With rVV10, we obtain for BiGe2SbSe6 (space group #146) a bulk modulus of 31 GPa.
With PBEsol, we obtain for Na3AgLi2Sb2 (space group P3m1) a Θ_D (elastic) of 235.7 K.
With LDA, we obtain for AlCo7 (space group #225) (-0.75% uniaxial strain along [001]) a net spin moment of 1.16 μB/atom.
Calculations on MgPb4S2Se3 (space group #71) with PET-MAD-S 1.6 (machine-learned potential) yield an average volume per atom of 26.6 Å^3/atom.